trigonal Cd<sub>2</sub>AsI (space group P3m1, No. 156) by B3PW91 -> calculated band gap 0.83 eV
orthorhombic HfTiNbN<sub>3</sub> (space group Imm2, No. 44) by r²SCAN -> calculated band gap 0.00 eV
GaSn11 (space group Cm), -2.4% biaxial strain in the (001) plane by PBEsol -> calculated band gap 0.00 eV
SrZn2Ga2 (space group P4/nmm) by WC -> calculated band gap 0.00 eV
cubic Nb (space group Fm-3m, No. 225) by r²SCAN -> calculated band gap 0.00 eV [experimental value: Nb (phase not stated): band gap = 0 eV (a metal, no gap)]
HgZn3S4 (space group P3m1) by PBEsol -> calculated band gap 0.83 eV
GaSe, 2D slab by HSE06@PBE -> calculated band gap 2.52 eV
TiSnS4 (space group P3m1), -2% biaxial strain in the (0001) plane by GW (G0W0@PBE) -> calculated band gap 1.05 eV
monoclinic ordered W<sub>0.5</sub>Mo<sub>0.5</sub>O<sub>3</sub> (space group P2<sub>1</sub>, No. 4), -1% (001) biaxial strain by PBE0@PBE -> calculated band gap 3.52 eV
tetragonal MoTi<sub>3</sub>Nb<sub>2</sub>N<sub>6</sub> (space group P4/mmm, No. 123), at the lattice parameters of HfTi<sub>3</sub>Nb<sub>2</sub>N<sub>6</sub> by rev-vdW-DF2 -> calculated band gap 0.00 eV
BaSeS (space group Cc) by PBE0@PBE -> calculated band gap 2.60 eV
ZnSiN2 (space group R3m) by PBE+D3(BJ) -> calculated band gap 0.69 eV
hexagonal LaCuSi (space group P6<sub>3</sub>/mmc, No. 194) by WC -> calculated band gap 0.00 eV
orthorhombic K<sub>2</sub>Se<sub>3</sub> (space group Cmc2<sub>1</sub>, No. 36), -3% biaxial (010) strain at constant perpendicular cell length by HSE06@PBE -> calculated band gap 1.36 eV
perovskite GdScO<sub>3</sub>, +1% (001) biaxial strain by PBE -> calculated band gap 3.18 eV
ZrNCl, sheet, -0.75% uniaxial strain in its plane, at right angles to a shortest lattice vector by r²SCAN -> calculated band gap 2.20 eV
cubic Cs<sub>2</sub>GeI<sub>6</sub> (space group Fm-3m, No. 225), at the lattice parameters of Cs<sub>2</sub>SnI<sub>6</sub> by HSE06 -> calculated band gap 0.34 eV
trigonal Cd<sub>2</sub>HgSTe<sub>2</sub> (space group P3m1, No. 156) by r2SCAN0 -> calculated band gap 1.56 eV
Pb2SnZrO6 (space group P4/mmm) by PBEsol -> calculated band gap 2.38 eV
triclinic H<sub>2</sub>SeO<sub>3</sub> (space group P1, No. 1), under an applied pressure of 2 GPa by rev-vdW-DF2 -> calculated band gap 3.99 eV
moissanite-6H (SiC) by PBE -> calculated band gap 2.10 eV [experimental value: band gap = 3.03 eV (6H, 0 K, indirect)]
ordered In<sub>0.5</sub>Ga<sub>0.5</sub>Se, 2D slab, uniaxial strain of -1.6% in the sheet plane, transverse to the shortest primitive vector by HSE06+D3(BJ) (remark: doubtful: the step to a band edge, which was taken from another method's bands, may not hold here) -> calculated band gap 2.37 eV
SiO2 (space group Fd-3m) by HSE06@PBE -> calculated band gap 7.18 eV [experimental value: SiO2 (phase not stated): band gap = 9.0 eV (indirect)]
cubic Ag<sub>2</sub>AuSn (space group Fm-3m, No. 225), at the lattice parameters of Ag<sub>2</sub>NiSn by r²SCAN -> calculated band gap 0.00 eV